Computed values

Calculations on a H–C defect pair (H_i–C_Si) in zinc-blende SiGe (an ordered alloy, charge 0, spin 1/2, about C3v symmetry, nucleus: Ge with 1 H at 2.16 Å and 3 Si at 2.35 Å, with the most spin) with DD-PBE0 on HSE06 geometries (remark: the isotropic part lacks core polarization) yield an isotropic hyperfine coupling A_iso of the ⁷³Ge nucleus of -30.9 MHz and a ⁷³Ge dipolar hyperfine constant T (A∥ = a_iso + 2T) of -24.5 MHz.

With r2SCAN on HSE06 geometries, we obtain for B on Ge's site next to a vacancy of Ge in diamond-cubic Ge [Fd-3m] (at the measured lattice, charge 0, spin 1/2, about Cs symmetry, nucleus: Ge with 4 Ge at 2.45 to 2.48 Å, 5.95 Å from the atom with the most spin, mean of 2 alike) (remark: sensitive to the k-mesh; rough, as it's sensitive to the k-mesh; the isotropic part lacks core polarization) an isotropic hyperfine coupling A_iso of the ⁷³Ge nucleus of -18.5 MHz and a ⁷³Ge dipolar hyperfine constant T (A∥ = a_iso + 2T) of -1.36 MHz.

With DD-PBE0 on HSE06 geometries, we obtain for interstitial H (H_i) in alpha-quartz GeO2 (charge 0, spin 1/2, about C1 symmetry, nucleus: Ge with 4 O at 1.73 to 1.75 Å, 3.21 Å from the atom with the most spin) (remark: this charge is never the stable one; the isotropic part lacks core polarization) an isotropic hyperfine coupling A_iso of the ⁷³Ge nucleus of -36.1 MHz and a ⁷³Ge dipolar hyperfine constant T (A∥ = a_iso + 2T) of -1.08 MHz.

Calculations on Ge on Si's site next to a vacancy of N in β-Si3N4 [P63/m] (charge 0, spin 1/2, on the N site with 3 Si at a mean 1.73 Å, about Cs symmetry, nucleus: Ge with 3 N at 1.90 to 1.95 Å, part of the defect, 2.71 Å from the atom with the most spin) with r2SCAN on HSE06 geometries (remark: the isotropic part lacks core polarization) yield an isotropic hyperfine coupling A_iso of the ⁷³Ge nucleus of 74.8 MHz and a ⁷³Ge dipolar hyperfine constant T (A∥ = a_iso + 2T) of -5.60 MHz.

With PBEsol on HSE06 geometries, we obtain for a Zn–Ge defect pair (ZnSi–GeSi) in Si (charge -1, spin 1/2, about Cs symmetry, nucleus: Ge with 3 Si at 2.38 to 2.39 Å and 1 Zn at 2.55 Å, part of the defect and with the most spin) (remark: sensitive to the k-mesh; the isotropic part lacks core polarization) an isotropic hyperfine coupling A_iso of the ⁷³Ge nucleus of -40.2 MHz and a ⁷³Ge dipolar hyperfine constant T (A∥ = a_iso + 2T) of -12.0 MHz.

Calculations on a Ge–F defect pair (GeSi–FO) in alpha-quartz SiO2 [P3221] (charge 0, spin 1/2, about C1 symmetry, nucleus: Ge with 3 O at 1.75 to 1.77 Å, part of the defect and with the most spin) with r2SCAN on HSE06 geometries (remark: the isotropic part lacks core polarization) yield an isotropic hyperfine coupling A_iso of the ⁷³Ge nucleus of -706 MHz and a ⁷³Ge dipolar hyperfine constant T (A∥ = a_iso + 2T) of -21.2 MHz.